{"formula": "the reaction HI* → H* + I* on Al-terminated Ni2Al3(10-11)", "xc": "rev-vdW-DF2", "remark": "this method missed its lab check; the saddle is mainly another motion than the bond's breaking", "E_a from the adsorbed reactant [eV]": 0.02, "transition-state energy relative to the gas-phase reactant [eV]": -0.42}
{"formula": "reaction Ir(MeCp)(cod)* → Ir(MeCp)* + cod* on Ir(211) precovered with 7.7 CO per nm²", "case": "1.82 nm² cell, cod: 1,5-cyclooctadiene", "xc": "RPBE//rev-vdW-DF2", "remark": "a lower path may have been missed; DFT didn't follow the whole path; the reactant is unbound in this method, so this means little", "E_a from the adsorbed reactant [eV]": 3.53}
{"formula": "(CH₃)₃CNH₂* → CH₃C(CH₂)(CH₃)NH₂* + H* step on an Rh(111) slab with 2.5 Me-amd per nm² already adsorbed", "case": "1.57 nm² cell, Me-amd: N,N'-dimethylacetamidinate", "xc": "rev-vdW-DF2", "remark": "this method missed its lab check on clean surfaces' barriers", "E_a from the adsorbed reactant [eV]": 0.71}
{"formula": "elementary step SiH₂I₂* → SiHI₂* + H* on RuSi(110) (CsCl structure, Ru/Si termination) precovered with 14.4 Si nm⁻²", "case": "A = 0.97 nm²", "xc": "r²SCAN+rVV10//rev-vdW-DF2", "remark": "the same calculation in rev-vdW-DF2 missed its lab check on clean surfaces' barriers; the surface itself rearranges", "E_a from the adsorbed reactant [eV]": 0.67, "reverse activation energy relative to the separately adsorbed products [eV]": 1.18, "transition-state energy relative to the gas-phase reactant [eV]": 0.12}
{"formula": "the reaction CH2CCN* → CH2CC* + N* on Al/Cu-terminated θ-CuAl2(101)", "xc": "RPBE//rev-vdW-DF2", "E_a from the adsorbed reactant [eV]": 1.20}
{"formula": "the reaction OC(O)CHC(O)O* → OC(O)CHCO* + O* on Pt(111)", "xc": "optB88-vdW//rev-vdW-DF2", "remark": "the same calculation in rev-vdW-DF2 missed its lab check", "E_a from the adsorbed reactant [eV]": 0.98}
{"formula": "the reaction AlH(CH3)2* → AlH(CH3)* + CH3* on Al/Ni-terminated NiAl(110) precovered with 2.4 acac per nm²", "case": "1.64 nm² cell, acac: acetylacetonate", "xc": "RPBE//rev-vdW-DF2", "remark": "an adsorbed state may be short-lived", "E_a from the adsorbed reactant [eV]": 0.50}
{"formula": "reaction TiCpCl3* → TiCpCl2* + Cl* on Si-terminated C54-TiSi2(111) precovered with 8.8 Si per nm²", "case": "A = 1.36 nm²", "xc": "rev-vdW-DF2", "remark": "this method missed its lab check on clean surfaces' barriers", "E_a from the adsorbed reactant [eV]": 0.32, "transition-state energy relative to the gas-phase reactant [eV]": -0.26, "ΔE_a,app (covered − clean), with gas-phase reference states [eV]": -0.06}
{"formula": "the reaction CH3CH* → CH2CH* + H* on Al/Cu-terminated η2-CuAl(001) (axes b < c < a)", "xc": "rev-vdW-DF2", "remark": "this method missed its lab check", "E_a from the adsorbed reactant [eV]": 1.16}
{"formula": "loss of H from SiH₂I₂* giving SiHI₂* + H* on Si-terminated MnP-type RhSi(011), axes b < a < c, pre-dosed with 12.6 Si per nm²", "case": "A = 1.58 nm²", "xc": "RPBE//rev-vdW-DF2", "remark": "the search may have missed a lower arrangement of the layer; the reactant is unbound in this method, so this means little", "E_a from the adsorbed reactant [eV]": 0.48}
{"formula": "reaction Co(iPr-amd)2* → Co(iPr-amd)* + iPr-amd* on Si-terminated CoSi2(111) precovered with 4.0 CH3 per nm²", "case": "1.49 nm² cell, iPr-amd: N,N'-diisopropylacetamidinate", "xc": "rev-vdW-DF2", "remark": "this method missed its lab check on clean surfaces' barriers; the surface itself rearranges; the program warned about an electronic state; a lower path may have been missed; DFT didn't follow the whole path", "E_a from the adsorbed reactant [eV]": 1.68, "transition-state energy relative to the gas-phase reactant [eV]": 0.37}
{"formula": "SiH₄* → SiH₃* + H* on the Si-terminated Mo₃Si(110) surface with 3.0 CO/nm² preadsorbed", "case": "A = 1.35 nm²", "xc": "rev-vdW-DF2", "remark": "this method missed its lab check on clean surfaces' barriers", "E_a from the adsorbed reactant [eV]": 0.20, "reverse activation energy relative to the separately adsorbed products [eV]": 0.09, "transition-state energy relative to the gas-phase reactant [eV]": -1.19, "ΔE_a,app (covered − clean), with gas-phase reference states [eV]": 0.00}
{"formula": "CH₃OH* dissociation to CH₃O* and H* on the Mo(321) surface at a Cp precoverage of 2.4 nm⁻²", "case": "A = 1.67 nm²", "xc": "r²SCAN+rVV10//rev-vdW-DF2", "remark": "the same calculation in rev-vdW-DF2 missed its lab check on clean surfaces' barriers; the layer has a lower arrangement that the search missed", "E_a from the adsorbed reactant [eV]": 0.28, "reverse activation energy relative to the separately adsorbed products [eV]": 2.12}
{"formula": "SiF₂I(ads) → SiF₂(ads) + I(ads) on HfSi(210) (Si termination, b < c < a setting)", "xc": "r²SCAN+rVV10//rev-vdW-DF2", "remark": "the same calculation in rev-vdW-DF2 missed its lab check", "E_a from the adsorbed reactant [eV]": 0.11}
{"formula": "reaction Ni(CH2CHCH2)(Cp)* → Ni(CH2CHCH2)* + (Cp)* on Ni/Si-terminated NiSi(111) precovered with 3.5 CH3 per nm²", "case": "A = 1.16 nm²", "xc": "r²SCAN+rVV10//rev-vdW-DF2", "remark": "the same calculation in rev-vdW-DF2 missed its lab check on clean surfaces' barriers; the layer rearranges into a higher form than its reference, and a lower one may exist; the barrier may be far too high, as the path may not begin at the reactant's lowest pose", "E_a from the adsorbed reactant [eV]": 0.76}
{"formula": "the reaction MoF5* → MoF4* + F* on Si-terminated tetragonal MoSi2(112) precovered with 6.5 Cl per nm²", "case": "1.24 nm² cell", "xc": "optB88-vdW//rev-vdW-DF2", "remark": "the same calculation in rev-vdW-DF2 missed its lab check on clean surfaces' barriers; the surface itself rearranges; the layer rearranges into a higher form than its reference, and a lower one may exist; may include a further rebuilding of the surface", "E_a from the adsorbed reactant [eV]": 0.52, "transition-state energy relative to the gas-phase reactant [eV]": -0.84}